Calculations on Al₃N₂P [P3m1, No. 156] with optB86b-vdW yield a density of states within about 0.4 eV of the Fermi level of 0.073 states/eV per atom.
With r2SCAN meta-GGA, we obtain for PbZnSSe [P3m1, No. 156] a density of 5.754 g/cm³, a mean distance to the nearest neighbour of 2.552 Å, a lattice constant a of 4.000 Å, a lattice constant c of 15.97 Å and a mean distance from the Pb site to its 4 nearest neighbours of 2.908 Å.
Calculations on TiAlO₃ [R3c, No. 161] (+1% [1-100] uniaxial strain) with DFT (PBEsol) yield a lattice constant a of 4.995 Å, a lattice constant c of 13.32 Å, a density of 4.286 g/cm³, a mean distance to the nearest neighbour of 1.900 Å, a shortest distance from Ti to its first shell of neighbours of 2.003 Å and a longest distance from Ti to its first shell of neighbours of 2.088 Å.
Calculations on VNbCN [P3m1, No. 156] (+1.5% (0001) biaxial strain) with PET-OMat-S (machine-learned potential) yield an energy relative to the unstrained cell of 7.580 meV/atom and a mean in-plane stress, positive in tension of 7.954 GPa.